DFT results

## copper(II) tantalate (P-1, triclinic), (001) surface plane, 17.8 Å thick
HSE06 results
remark: not the ground state
average nearest-neighbor distance ⟨d_NN⟩: 1.862 Å
height difference between the highest and lowest nuclei in the film: 17.70 Å
minimum interatomic distance: 1.775 Å

## YbPdPb (P-62m, hexagonal)
r2SCAN results
remark: doubtful: the average over energy may be far from the value at the Fermi level itself, and can even change the other way
near-Fermi-level density of states (DOS, window half-width ≈ 0.4 eV): 4.357 states/eV per atom

## Mg2LaCo9 (R-3m), Fe substituting for Co (6-fold site), 11.1% Fe
AM05 results
near-Fermi-level density of states (DOS, window half-width ≈ 0.4 eV): 1.191 states/eV per atom
spin polarization P close to the Fermi level: -57.75 %
total spin moment per cell: 13.09 Bohr magnetons
highest spin magnetic moment among all atomic sites: 2.273 Bohr magnetons

## RuRhAlSi (F-43m), neutral Al-on-Si antisite, 32-atom cell
mBEEF results
near-Fermi-level density of states (DOS, window half-width ≈ 0.4 eV): 0.248 states/eV per atom